Simulation summary

| Crystal | Space group | System | Method | Remark | Lowest principal component of the activation elastic dipole tensor, transition state minus the orientation average of the ground state (positive if the crystal expands) [eV] | Intermediate principal component of the activation elastic dipole, saddle point minus orientation-averaged ground state (positive if it expands the crystal) [eV] | Largest eigenvalue of ΔPij = Pij(saddle) − ⟨Pij(ground state)⟩ averaged over orientations (positive for lattice expansion) [eV] |
|---|---|---|---|---|---|---|---|
| wurtzite BeO | P63mc | H migration by the interstitial mechanism, path: the lowest for long-range travel within one plane, charge -1 | HSE06 | not checked against measurements | -0.4 | 2.0 | 14.0 |
| MnP-type nickel monosilicide | #62 | migration of the Ge_Ni–V_Ni pair, path: the lowest for long-range travel along one line | RPBE | a rival form or path lies close; not checked against measurements | 1.5 | 7.9 | 12.5 |
| ordered Hf0.5Zr0.5O2 | #7 | W_i migration, an ordered alloy, path: the lowest for long-range travel along one line, charge +2 | r²SCAN | a rival form or path lies close; not checked against measurements | -26.2 | 0.4 | 9.7 |
| alpha-Al2O3 | R-3c | Li migration by the interstitial mechanism, path: the lowest for long-range travel within one plane, charge +1 | r²SCAN | a rival form or path lies close; not checked against measurements | 5.6 | 9.0 | 15.2 |
| zinc-blende gallium monophosphide | #216 | H_i migration, path: the lowest for long-range travel, charge -1 | r²SCAN | not checked against measurements | -5.6 | 2.5 | 2.5 |
| boron nitride | #216 | Li_i migration, path: the lowest for long-range travel, charge +1 | PBEsol | not checked against measurements | -8.3 | 7.9 | 7.9 |
| MgO | Fm-3m | C migration by the vacancy mechanism, path: the lowest for long-range travel, on O's site, paired with a vacancy of O, charge 0 | PBEsol | a change of spin could lower the barrier; the supercell may bias an open shell's anisotropy; not checked against measurements | 4.4 | 5.2 | 17.5 |
| wurtzite zinc monoxide | #186 | F_i migration, path: the lowest for long-range travel within one plane, charge -1 | PBEsol | a rival form or path lies close; not checked against measurements | -0.7 | 0.2 | 3.9 |